DFT results

1. Zn5InTe6 (zinc indium telluride) [R3m], temperature: 640: PET-MAD, by classical dynamics mean linear thermal expansion from 300 K to 640 K in dynamics under a universal potential 13.3 10⁻⁶/K